Calculated properties

crystal	space group	case	method	remark	result	experiment
V4BP3	P63/mmc	spin-orbit: if heavy	r²SCAN with the coupling to phonons	-	Sommerfeld coefficient γ (r2SCAN, SOC-corrected where applicable) 12.63 mJ/(mol K²)	-
AlS	R3m	-	HSE06+D3	-	magnetic moment 0.00 μB per atom	-
Pb2P3O10	Cm	-	r²SCAN+rVV10	-	magnetic moment 0.00 μB per atom	-
delafossite CuScO2	R-3m	temperature: 300	r²SCAN+U	-	r2SCAN+U Boltzmann-transport lattice thermal conductivity κ_l along the highest-κ direction at 300 K 32.29 W/(m·K); directionally averaged isotopically pure lattice thermal conductivity κ_lat at 300 K from the Boltzmann transport equation with r²SCAN+U 25.01 W/(m·K); four-phonon contribution to the total scattering rate of heat-carrying phonons at 300 K (BTE, r2SCAN+U) 18.3 %; phonon mean free path at 50% cumulative lattice thermal conductivity at 300 K (BTE, r2SCAN+U) 64.3 nm; κ_L along a at 300 K (BTE, r2SCAN+U) 20.63 W/(m·K); κ_lat,b (300 K, BTE, r²SCAN+U) 20.63 W/(m·K)	-
Ga3B17N18	Amm2	wavelength: 589	HSE06	-	HSE06 refractive index at 589 nm 1.69; double refraction at 589 nm calculated from HSE06 hybrid-functional bands 0.277	-
(01-13) ZnGe2F6 surface	P-3	-	r²SCAN	-	E_surf 0.07 J m⁻²	-
InHf6N4	R-3m	-	PBEsol	-	shear modulus 114 GPa; Young's modulus 288 GPa	-
InS	Fm-3m	-	r²SCAN	-	heat of formation -0.54 eV per atom	InS (Pnnm): formation enthalpy = -138.1 kJ/mol (298.15 K)
CsScO2	Cmce	-	r²SCAN+rVV10	-	magnetic moment 0.00 μB per atom	-
Ta3N	R-3c	(10-14) surface	r²SCAN	-	E_surf 2.72 J m⁻²	-
ordered Cs3CuSiTe3.5Se0.5	Pm	-	DD-r²SCANH with spin-orbit coupling	-	DD-r²SCANH E_g(min. direct) − E_g(fundamental) 0.00 eV	-
Ge2As2S7	Pba2	-	r²SCAN	-	magnetic moment 0.00 μB per atom	-
(110) SbSeS5 surface	P1	-	r²SCAN+rVV10	perhaps lowered by a distortion	E_surf 0.17 J m⁻²	-
KNaSb2Se4	P-1	(001) surface	r²SCAN+rVV10	-	E_surf 0.25 J m⁻²	-
Zn2Ga2O5	Cm	temperature: 300	Boltzmann equation in r²SCAN	-	r²SCAN-calculated mean κ_ph at 300 K 13.1 W/(m·K); worst-direction phonon thermal conductivity k_ph at 300 K (Boltzmann transport, r2SCAN) 7.94 W/(m·K); κ_L anisotropy (max/min) at 300 K from the r²SCAN phonon BTE 2.52; average phonon linewidth-to-frequency ratio at 300 K from the Boltzmann transport equation with r2SCAN 1.20 %; fractional contribution of intermode tunnelling to κ_ph at T = 300 K from the phonon Boltzmann equation in r2SCAN 1.00 %	-
ThTe	Fm-3m	-	r²SCAN+rVV10, for the best-conducting or the mean polarisation	above a zero of ε1 at 2.32 eV that is too damped to count	lowest plasmon energy for the most conductive or the average polarisation 11.79 eV	-
LaAsS	Pnma	temperature: 900, bands: hse06, carriers: electrons, doping: 19	r²SCAN's bands fitted to HSE06's (with spin-orbit coupling)	-	band gap used in the calculation (HSE06 with spin-orbit coupling) 0.62 eV	-
(116) BeZnSnGeAs4 surface	I-4	-	r²SCAN	-	E_surf 0.84 J m⁻²	-
SrPbSeS	P4/mmm	-	r²SCAN+rVV10	-	volume per atom 28.2 Å³/atom	-
CuAuO2	P21/c	-	r²SCAN+U	-	heat of formation -0.39 eV per atom	-
Cu3AlGeS5	P1	(001) surface	r²SCAN	-	E_surf 0.53 J m⁻²	-
Cd2AuGaTe4	I-42m	temperature: 300, bands: hse06, carriers: electrons, doping: 19	phonons at Γ and the response to a field (r²SCAN+rVV10)	-	relative permittivity ε_r (static, AMSET input) 14.0; polar phonon effective energy ħω_eff 16 meV	-
Hf3O3N2	R-3m	-	an independent-particle absorption spectrum (r²SCAN, shifted to G0W0's gap)	-	calculated optical absorption edge minus bandgap 0.31 eV; birefringence Δn at 589 nm 0.072; index of refraction at 589 nm 2.48	-
kesterite Cu2ZnGeS4	I-4	-	Boltzmann transport at a constant relaxation time (r²SCAN's bands fitted to HSE06's, with spin-orbit coupling)	-	maximum n-type power factor at 600 K (τ = 10 fs) 14.3 μW/(cm K²); best-axis power factor S²σ at optimal electron doping at 600 K for a relaxation time of 10 fs 19.6 μW/(cm K²); p-type power factor maximised over carrier concentration at 600 K for a 10 fs scattering time 45.9 μW/(cm K²); p-type PF_max (best axis, 600 K, τ = 10 fs) 47.0 μW/(cm K²); conductivity effective mass m*_c at 600 K for an electron concentration of 10²¹ cm⁻³ 0.77 m0; CRTA Seebeck coefficient α at an n-type doping level of 10²¹ cm⁻³ and 600 K -59 uV/K	-
CaMgSn2S4	R-3m	-	HSE06	-	calculated minimum direct band gap 1.57 eV; calculated band-gap energy (incl. SOC) 1.48 eV	-
cubic SrVO3	Pm-3m	(210) surface	r²SCAN	-	vacuum work function 3.34 eV	-
ordered Ga0.5Al1.5O3	Ia-3	-	MPB, on r²SCAN with the gap of HSE06	-	minimum wavelength for anomalous GVD in a waveguide 524 nm	-
Ca3CdO4	R-3m	-	r²SCAN	-	r2SCAN electronic dielectric constant 3.87	-
NaCaBrCl4	Pnma	-	HSEsol, of the electrons alone, at long wavelengths	-	n_max − n_min 0.495; n 1.672	-
ScC6As	P63mc	-	r²SCAN	-	shear modulus 8 GPa; Young's modulus 22 GPa	-
B2O3	Imm2	-	r²SCAN	-	magnetic moment 0.00 μB per atom	-
chalcopyrite CuBTe2	-	-	TASK	-	calculated min. direct gap minus E_g (TASK mGGA) 0.23 eV	-